DFT results

r2SCAN predicts that monoclinic C2Sc2V(010) [C2/c] (14.5 Å slab) has an E_vac − EF of 2.97 eV. PBEsol predicts that the (10-10) surface of CoNi2Ga6 [P-3m1] (10.4 Å film) has an E_vac − EF of 4.49 eV. TM predicts that a (110) thin film of HgSb2 (thickness ~10 Å, P replacing the outermost Sb atoms) has an E_vac − EF of 4.77 eV. PBEsol gives orthorhombic BiCsRbTl(010) [Imm2] (15.7 Å slab) an E_vac − EF of 2.21 eV. r²SCAN+SOC gives the (100) surface of In3Ga2Sn2 [C2/m] (10.2 Å film) (remark: doubtful) an E_vac − EF of 3.98 eV. PBEsol predicts that tetragonal OPrSbZn(100) [P4/nmm] (8.2 Å slab) has an E_vac − EF of 3.16 eV. HSE06 gives tetragonal Al4CoRh5(110) [P4/mmm] (8.3 Å slab) an E_vac − EF of 4.66 eV. r2SCAN predicts that orthorhombic As2Ca(001) [Pnma] (10.4 Å slab) has an E_vac − EF of 3.50 eV. MS-PBEl gives the (10-11) surface of MgPd6Ga8 [R-3] (11.8 Å film) an E_vac − EF of 4.38 eV. r2SCAN gives Ta_Mo (site 3 of 3) in a sheet of ordered W0.4Mo0.6Se2 (11.1% Ta substitution) an E_vac − EF of 5.52 eV. r2SCAN predicts that hexagonal AlN2RuTi4(11-20) [P-6m2] (7.3 Å slab) has an E_vac − EF of 3.44 eV. r2SCAN gives tetragonal Co4Ge6Mn(001) [I-42m] (4.3 Å slab) (remark: doubtful) an E_vac − EF of 5.02 eV.